DFT results

RPBE + harmonic transition-state theory on rescaled rev-vdW-DF2 geometries and vibrations predicts that near-surface N diffusion into the Si-terminated (112) slab of tetragonal WSi2 (initial state: most stable surface site, final state: most stable subsurface site down to 2.15 Å, moving atom: the most weakly adsorbed of 8 N per cell (9.7 nm⁻²), others remain adsorbed) (remark: not checked against measurements; the layer reconstructs the surface, and other reconstructions may be lower; metastable, as a structure with one of the layer's atoms under the surface lies lower; the highest saddle may be that of a move along the surface) has a base-10 logarithm of the rate constant in s⁻¹ at 200 °C of -1.4, a base-10 logarithm of the rate constant in s⁻¹ at 300 °C of 1.1 and a base-10 logarithm of the rate constant in s⁻¹ at 400 °C of 2.9.

HSE06 at r2SCAN's lattice gives Al on C's site next to interstitial C in C in Fd-3m (charge -2, Cs symmetry) (remark: the defect has a further local mode, which wasn't calculated) a minimum C-C bond distance at the defect site of 1.324 angstrom.

DD-PBE0 on HSE06 geometries predicts that a Co dopant on a Hf site in hafnium orthosilicate in I4_1/amd (charge 0, spin 5/2, about Cs symmetry, nucleus: Co with 6 O at 1.98 to 2.12 Å, part of the defect and with the most spin) (remark: not checked against measurements) has a quadrupolar coupling constant CQ of ⁵⁹Co of 197 MHz.

ωB97X-D3(BJ) gives the pre-reaction complex of the gas-phase protolysis WO(OH)2F2 + H2O → WO(OH)3F + HF (spin singlet) a hydrogen–fluorine distance for the bond that the reaction forms of 2.64 angstrom and a H-F Mayer bond order (bond formed by the reaction) of 0.00.

r2SCAN+rVV10 predicts that the etch step (*Ge)(*GeH)GeBr2 + Br2(g) → (*GeH)GeBr3 + *GeBr (Br2 breaking the Ge-Ge back bond; once the site has reacted with 1 HBr) on Ge(110) with one H on each top Ge atom (1.36 nm² supercell) (remark: not checked against measurements) has an adsorption energy before reaction (negative if bound) of -0.49 eV and a ΔE_rxn (separated reactants → product) of -3.01 eV.

r2SCAN gives O on As's site next to a vacancy of Ga in zinc-blende GaAs in F-43m (charge -2, C3v symmetry) (remark: the cell may be too small) a ⟨d(O–Ga)⟩ (defect O, 3 neighbors, 64-site cell, 1 k-point) of 2.014 angstrom and a net μ_spin of 0 Bohr magnetons.

PBEsol gives the band of the rock of CH3 bonded to three Mo (the higher in wavenumber of 2 such; one mode per cell) at the reacting site after the step AlMe3 → AlMe2* + Me* on clean (110) surface of molybdenum (1.1 nm² surface cell) (remark: not checked against measurements; the product may have lower forms) a per-cell infrared absorption intensity for light polarized normal to the surface of 0.0 km/mol.

LAK on r2SCAN geometries gives an O atom (bonded to 1 In and 3 Zn; 3.31 Å from the defect) at interstitial H (charge +1; as a hydroxyl; nearest metals Ga at 2.4 Å, In at 2.5 Å, Zn at 2.6 Å, Zn at 2.7 Å and In at 3.2 Å) in amorphous mixed oxide of indium, gallium and zinc in the atomic proportions 2:1:3 (remark: such values missed their lab check; a learned potential made the glass; includes a lasting rearrangement of the glass) a ¹⁷O quadrupole coupling constant (C_Q) of -1.85 MHz.

PBEsol on r2SCAN geometries predicts that Ti migration by the interstitial mechanism in ZrB2 in P6/mmm (remark: not checked against measurements; a lower path may be missing) has an in-plane migration barrier, (001) plane of 0.70 eV and a migration barrier in all three dimensions of 0.79 eV.

r2SCAN gives an O atom (bonded to 1 In and 3 Zn; 3.87 Å from the defect) at an O vacancy (charge +2; the missing O was bonded to 3 In; nearest metals In at 2.1 Å, In at 2.2 Å, In at 2.4 Å, Ga at 3.2 Å and In at 3.3 Å) in amorphous InGaZnO4 (a-InGaZnO4) (remark: not checked against measurements; a learned potential made the glass; without the cell's charged background, about 0.2 eV higher per unit of positive charge; with the core hole its sign may differ) an initial-state ΔBE(O 1s) vs. the O mean in the defect-free film of 0.45 eV and an initial-state O 1s core-level shift (CLS) from the same atom's binding energy in the pristine structure of 0.12 eV.

PBEsol ΔSCF on r2SCAN+rVV10 geometries gives a C atom (in C4H10AlO2; bonded to H, O and 2 C) of the adsorbed product of the step O-AlMe(OiPr)* + H2O2 → O-Al(OMe)(OiPr)* + H2O (earlier: AlMe2(OiPr) monomer binds at O-H and loses Me as CH4) on hydroxylated α-Al2O3(0001) (15.3 bridging OH/nm²) (adsorption density 0.73 nm⁻²) (remark: its lab check passed, but had no case like this; the product may have lower forms) a C 1s binding energy (referenced to the vacuum level of the adsorbate-free surface, calibrated to one measured line) of 290.14 eV.

LAK on r2SCAN geometries predicts that InAlP2 (P-4m2) with Zn on 12.5% of the Al sites (1.4×10²¹ cm⁻³) (ordered alloy, periodic array of neutral dopants, at the undoped r2SCAN lattice, no spin-orbit coupling) (remark: the same calculation in HSE06 missed its lab check) has an optical effective mass of the undoped host at the same hole concentration in the rigid-band approximation of 0.733 m_e and a bare plasma frequency ωp of the pristine host under rigid-band p-type doping to the same carrier density of 1.60 eV.

HSE06 ΔSCF predicts that an In atom (bonded to 4 O at 1.98 to 2.20 Å; 3.3 Å from the defect's centre; 6.7 Å into the amorphous In3GaZn2O8 from the other interface) at an O vacancy (charge 0; 6.8 Å into the amorphous In3GaZn2O8 from the interface) in a stack of amorphous Al2O3/amorphous In3GaZn2O8 heterostructure (remark: atoms' shifts narrowly missed their lab check; one small model of the interface; includes a wider rearrangement of the stack; atoms move off their sites) has an In 3d CLS vs. mean BE inside defect-free a-In3GaZn2O8 of 0.12 eV.

HSE06 gives N on O's site next to Zr on Hf's site in monoclinic HfO2 in P21/c (charge 0, spin 1/2, on the O site with 3 Hf at a mean 2.08 Å, about C1 symmetry, nucleus: Zr with 6 O at 2.04 to 2.25 Å and 1 N at 2.19 Å, part of the defect, 2.19 Å from the atom with the most spin) (remark: this charge is never the stable one; the isotropic part lacks core polarization) an axial hyperfine parameter b of ⁹¹Zr (defined by A∥ = a + 2b) of 0.57 MHz.

r2SCAN+rVV10 gives a C atom (in C4H12HfN2; bonded to 3 H and N; one of 4 alike) of the adsorbed product of the step O-H* + O-Hf(NMe2)3* → (O)2Hf(NMe2)2* + HNMe2 (earlier: Hf(NMe2)4 binds at O-H and loses NMe2 as HNMe2) on hydroxylated monoclinic ZrO2(-111), with 4.5 bridging OH per nm² (coverage 0.75 per nm²) (remark: the product may have lower forms) a shortest C-H bond distance of 1.09 angstrom, a maximum C–H bond length of 1.10 angstrom, a bonded C–N distance of 1.45 angstrom and a vertical distance above the highest heavy atom of the adsorbate-free surface of 2.5 angstrom.

r2SCAN gives the Co-S pair (Co on Cu's site and S on Cu's site) in Cu in Fm-3m (108-site supercell, 4.39 Å apart, on lattice sites 4.37 Å apart, sharing 2 host neighbours) (remark: a lower filling of the d orbitals may be missing) a local magnetic moment on Co of 1.87 Bohr magnetons and a local magnetic moment on S of 0.00 Bohr magnetons.